Calculated properties

La₄N₂Te₃ [Pnnm] was studied in DFT (PBE), where its K0 equals 51 GPa.

O₆TiWYb [P4mm] was studied in r2SCAN meta-GGA (remark: doubtful: it includes the strain energy of another functional's geometry), where its formation energy per atom equals -3.0 eV per atom.

Within SevenNet-0 (machine-learned potential), wurtzite AsGa (-1.6% [1-100] uniaxial strain) is found to have an E_strain of 1.350 meV atom⁻¹ and a uniaxial stress (tension positive) of -1.129 GPa.

anatase TiO2 [I41/amd] (+3% biaxial strain in the (001) plane, other dimensions held) was studied in HSE06 hybrid DFT, where its computed smallest direct gap equals 3.797 eV. In the lab, unstrained TiO2 (anatase, I41/amd) shows a smallest direct gap of 3.5 eV.